amorphous Zr0.9Sc0.1O1.95 on 4H-SiC | r²SCAN (remark: a learned potential made the glass) | mass density of the insulator: 5.049 g/cm^3 | electronic contribution to the insulator's dielectric constant: 4.449